First-principles data

Calculations on the ligand transfer Cl* + H(Me2amd) → Me2amd* + HCl (Me2amd = N,N'-dimethylacetamidinate), which hands Me2amd to a top Zn atom (originally bonded to 4 Cl) on δ-phase ZnCl₂(100) (A = 1.82 nm² per surface cell) with r2SCAN+rVV10 (remark: not checked against measurements) yield a pre-reaction adsorption energy, negative for a bound state of -1.11 eV and a net reaction energy including product desorption, relative to the separated reactants, for the lowest-energy surface form found of 0.29 eV. Calculations on the ligand transfer O* + Hhfac → O-H* + hfac*, which hands hfac to a top Cu atom (originally bonded to 3 O) on unpassivated CuO(111) surface (A = 1.39 nm² per surface cell) with RPBE//r2SCAN+rVV10 (remark: not checked against measurements; its electronic state is in doubt; r2SCAN+rVV10 distorts this crystal's cell) yield a pre-reaction adsorption energy, negative for a bound state of 0.82 eV and a ΔE_rxn (separated reactants → product) of -0.29 eV. With RPBE//r2SCAN+rVV10, we obtain for the reaction SiH4(g) → SiH3* + H* (dissociative adsorption) at two bonded surface atoms (bare Ge and bare Ge) on otherwise H-saturated Ge(110) (lateral cell area of 1.36 nm²) (remark: not checked against measurements) an adsorption energy prior to reaction, negative for binding of 0.18 eV and a reaction energy ΔE, separated reactants → product of -0.78 eV. Calculations on the ligand transfer F* + SiCl4 → Cl* + SiFCl3, which hands Cl to the added Al atom (originally bonded to 5 F; already with 1 Cl in place of as many F) on α-AlF3(01-12) with one added AlF3 unit (1.92 nm² cell) with HSE06-D3(BJ)//r2SCAN+rVV10 (remark: not checked against measurements) yield a pre-reaction adsorption energy, negative for a bound state of -0.63 eV, a reaction energy at infinite separation of both reactants and products of 0.01 eV, a ΔE_rxn (separated reactants → adsorbed products, before desorption) of -0.95 eV and an energy to desorb the gaseous product of 0.96 eV. Calculations on the etch step (*Ge)2SiCl2 + HCl(g) → (*Ge)SiCl3 + *GeH (HCl breaking the Si-Ge back bond; once the site has reacted with 1 Cl2; Ge in place of two of the site's Si neighbours) on Si(100)-(2×1), with one Cl on each dimer atom (1.18 nm² cell) with HSE06-D3(BJ)//r2SCAN+rVV10 with a CCSD(T) cluster correction (remark: not checked against measurements; includes the strain of a crowded layer) yield a pre-reaction adsorption energy, negative for a bound state of -0.16 eV and a ΔE_rxn (separated reactants → product) of 0.01 eV. With r2SCAN+rVV10, we obtain for the ligand transfer F* + Al(C2H5)3 → C2H5* + AlF(C2H5)2, which hands C2H5 to a top Zn atom (originally bonded to 4 F and 1 O) on fluorinated w-ZnO(10-10) (11.9 F/nm²) (A = 1.34 nm² per surface cell) (remark: not checked against measurements; a structure isn't fully relaxed; its electronic state is in doubt; the surface is metastable, as it has a lower form) a pre-reaction adsorption energy, negative for a bound state of -1.41 eV. With HSE06-D3(BJ)//r2SCAN+rVV10, we obtain for the reaction N-H* + WCl5 → N-WCl4* + HCl (first ligand exchange) on (0001) surface of β-Si₃N₄ covered by 6.0 NH₂ and 6.0 NH per nm² (lateral cell area of 1.50 nm²) (remark: not checked against measurements) an adsorption energy prior to reaction, negative for binding of -1.79 eV and a ΔE_rxn from the separated reactants to the adsorbed products, prior to desorption of -1.36 eV. Calculations on the etch step CCl4(g) → CCl3 (near the surface, with no covalent bond to it) + Cl (on 1 Ti), where the CCl3 is held as a cation (CCl4 breaking its C-Cl bond) on clean anatase TiO₂ (101) slab (A = 1.16 nm² per surface cell) with rev-vdW-DF2//r2SCAN+rVV10 (remark: not checked against measurements) yield a pre-reaction adsorption energy, negative for a bound state of -0.46 eV and a ΔE_rxn (separated reactants → product) of 0.57 eV. With rev-vdW-DF2//r2SCAN+rVV10, we obtain for the ligand transfer F* + Al(CH3)3 → CH3* + AlF(CH3)2, which hands CH3 to a top Zr atom (originally bonded to 6 F) on beta-ZrF₄ (100) (A = 1.54 nm² per surface cell) (remark: not checked against measurements) a pre-reaction adsorption energy, negative for a bound state of -1.06 eV, a reaction energy at infinite separation of both reactants and products of 0.29 eV, a ΔE_rxn (separated reactants → adsorbed products, before desorption) of -1.31 eV and an energy to desorb the gaseous product of 1.61 eV. Calculations on the reaction O-H* + Mo(NtBu)2(NMe2)2 → O-Mo(NtBu)2(NMe2)* + HNMe2 (first ligand exchange) on hydroxylated α-Al₂O₃(0001) with 15.3 bridging OH/nm² (lateral cell area of 1.37 nm²) with ωB97M-V//r2SCAN+rVV10 (remark: not checked against measurements) yield an adsorption energy prior to reaction, negative for binding of -1.11 eV. With RPBE//r2SCAN+rVV10, we obtain for the reaction N-H* + WF6 → N-WF5* + HF (first ligand exchange) on NH₂- and H-covered AlN(10-10), each outermost Al bearing one NH₂ and each outermost N one H (lateral cell area of 0.93 nm²) (remark: not checked against measurements; other bonds change too) an adsorption energy prior to reaction, negative for binding of 0.10 eV, an E_rxn (separated products vs. separated reactants) of -0.16 eV, a ΔE_rxn from the separated reactants to the adsorbed products, prior to desorption of -0.17 eV and a desorption energy of the volatile product of 0.01 eV. With HSE06-D3(BJ)//r2SCAN+rVV10, we obtain for the etch step (*Si)2Ge(OH)2 + H2O(g) → (*Si)Ge(OH)3 + *SiH (H2O breaking the Ge-Si back bond; once the site has reacted with 1 H2O) on Si0.5Ge0.5(100)-(2×1), with one H on each dimer atom (at the Ge that starts bonded to O at 1.79, O at 1.80, Si at 2.40 and Si at 2.41 Å, whose 2.41 Å bond breaks, 1.22 nm² cell) (remark: not checked against measurements; one random arrangement of the alloy) a pre-reaction adsorption energy (negative = favorable) of -0.48 eV and a ΔE (separated reactants → product) of 0.10 eV. With RPBE//r2SCAN+rVV10, we obtain for the etch step *Hf + *OH + HF(g) → *Hf-F + H2O(g) (HF turning OH into H2O) on hydroxylated monoclinic HfO2(-111), with 2.3 terminal OH, 2.3 bridging OH and 2.3 H2O per nm² (1.31 nm² cell) (remark: not checked against measurements) a pre-reaction adsorption energy, negative for a bound state of -0.47 eV, a reaction energy at infinite separation of both reactants and products of -0.51 eV, a lowest reaction energy found among the sites, separated reactants to separated products of -0.57 eV and a ΔE_rxn (separated reactants → adsorbed products, before desorption) of -0.89 eV. With HSE06-D3(BJ)//r2SCAN+rVV10 with a CCSD(T) cluster correction, we obtain for the etch step (*O)2Si(CH3)2 + HCl(g) → (*O)2SiCl(CH3) + CH4(g) (HCl replacing CH3) on amorphous SiO₂ with a surface Si-CH₃ density of 4.1 nm⁻² (1.45 nm² slab cell, reaction at the Si with starting bonds of 1.64 and 1.65 Å to O and 1.84 and 1.85 Å to C, of which the 1.84 Å one is cleaved) (remark: not checked against measurements; one patch of a glass that a learned potential made; one site of one small amorphous model) a pre-reaction adsorption energy (negative = favorable) of -0.28 eV. Calculations on the reaction GaCl(g) + H* → GaHCl* (insertion in a surface bond) at a surface Ga atom on GaN(0001) surface with hydrogen adatoms (75% H coverage of the top-layer atoms, lateral cell area 1.05 nm²) with rev-vdW-DF2//r2SCAN+rVV10 (remark: not checked against measurements) yield an adsorption energy prior to reaction, negative for binding of -1.60 eV and a reaction energy ΔE, separated reactants → product of -1.38 eV. Calculations on the reaction CBr4(g) → CBr3* + Br* (dissociative adsorption; CBr3 goes to the P atom and Br to the In atom) at two top atoms that surface each other across a trough (bare In and bare P) on clean InP(110) (1.47 nm² cell) with RPBE//r2SCAN+rVV10 (remark: not checked against measurements) yield an adsorption energy prior to reaction, negative for binding of 0.10 eV and an energy of the product at the best site found, relative to the separated reactants of -0.68 eV.